Simulation summary

When RbCu₃Ni₄P₈O₂₇F in P1 is calculated with r2SCAN+U, the calculated density is 3.96 g/cm^3 and the E_hull (compound itself excluded from the hull) is 56 meV/atom.
When PtZn₂O₄ in P4₁22 is calculated with HSE06, the calculated smallest direct band-gap energy Eg,dir is 3.52 eV and the bandgap calculated with spin–orbit coupling (SOC) is 3.48 eV.